First-principles data

- Sr2Ag4GeSb3 (space group P-4m2): r²SCAN+rVV10 unsigned quadrupole coupling constant (QCC) of Ge 80.0 MHz, max. NQR freq. (Ge) 13.3 MHz
- Br$_{8}$H$_{2}$KTc (space group #2): r²SCAN+rVV10 unsigned quadrupole coupling constant (QCC) of Tc 12.8 MHz, max. NQR freq. (Tc) 2.12 MHz, hydrogen electric field gradient (V$_{zz}$) 1.50 ×10²¹ V/m², EFG asymmetry (H) 0.01, unsigned quadrupole coupling constant (QCC) of H 0.104 MHz, max. NQR freq. (H) 0.078 MHz